rhombohedral silver tantalate (R-3c) was studied in AM05, where its formation energy per atom equals -2.04 eV/atom. In experiments on Cs2ZnCl4 (Pnma), the formation enthalpy is -1340.5 kJ/mol (298.2 K, solution calorimetry). Within vdW-DF-cx, monoclinic cesium tetrachlorozincate (P2_1/m) (remark: doubtful: it includes the strain energy of another functional's geometry) is found to have a formation energy per atom of -1.85 eV/atom. HfRe2 (P63/mmc) was studied in PBEsol, where its formation energy per atom equals -0.37 eV/atom. Within LDA, monoclinic Si2SeS3 (Cm) (remark: doubtful: it includes the strain energy of another functional's geometry) is found to have a formation energy per atom of -0.63 eV/atom.